First-principles data

Formula; Space group; System; Theory; Energy given off on taking up solid B [eV per B atom]; Mass that the first step takes up as B [%]
cubic Pt5Co24; I-43m, no. 217; species: B; r²SCAN; 0.57; 4.1